Compound & Symmetry & Theory & Mean atomic volume [A^3/atom] \\
\hline
Sm2As4O9 & P-1 & r2SCAN & 15.4 \\
NaHg₆Tl & P4/mmm & r2SCAN & 26.1 \\
NaN₂HO₆ & C2/c & r2SCAN & 11.3 \\
SrCa2ZnSe4 & Cmcm & r²SCAN+rVV10 & 25.9 \\